DFT results

C₈Nb₂O₂W₇ (space group No. 160) by r2SCAN → formation energy -0.54 eV atom⁻¹
KPSn (space group No. 160) by HSE06+D3 → formation energy -0.41 eV atom⁻¹
Co₂Hf₅Ni₁₀ (space group No. 44) by r2SCAN → formation energy -0.34 eV atom⁻¹
GaNb₇O₁₂ (space group No. 2) by r2SCAN → formation energy -2.52 eV atom⁻¹
Br₅Cu₂V (space group No. 8) by r2SCAN → formation energy -0.76 eV atom⁻¹
Ca2OSe (space group Pmmm) by r2SCAN → formation energy -2.71 eV atom⁻¹
InSb3S6 (space group Cmc21) by r2SCAN+rVV10 → formation energy -0.33 eV atom⁻¹
LiCuAl2Ge4N8 (space group P1) by r2SCAN → formation energy -0.60 eV atom⁻¹
Zr35TaReAl17C18 (space group P3m1) by r2SCAN → formation energy -0.71 eV atom⁻¹
NaSc₄Si₃TeY₃ (space group No. 129) by r2SCAN → formation energy -0.77 eV atom⁻¹
B₂MoO₆ (space group No. 31) by r2SCAN → formation energy -2.29 eV atom⁻¹
Ta2WAu2 (space group I4/mmm) by optB86b-vdW → formation energy -0.15 eV atom⁻¹
FeLa₂LiO₆ (space group No. 148) by r2SCAN+U → formation energy -2.76 eV atom⁻¹
B₁₈Nb₄Pt₆Ti₅ (space group No. 164) by r2SCAN → formation energy -0.79 eV atom⁻¹
CoRh₂Ti (space group No. 123) by r2SCAN → formation energy -0.54 eV atom⁻¹
Li₂MgSe₄Sn (space group No. 82) by r2SCAN+rVV10 → formation energy -1.09 eV atom⁻¹